Simulation summary

formula & symmetry & case & theory & Gd s fraction of N(EF) for the isolated layer [%] & monolayer Gd(d) PDOS fraction at EF [%] & Gd f share of N(EF) for a free-standing layer [%] & I s fraction of N(EF) for the isolated layer [%] & I p contribution to the monolayer DOS at the Fermi level [%] & P s fraction of N(EF) for the isolated layer [%] \\
\hline
Gd₂PI₂ & P-3m1 & orbitals: Gd I P & r2SCAN+rVV10 & 0.00 & 76 & 9 & 0.00 & 7 & 0.00 \\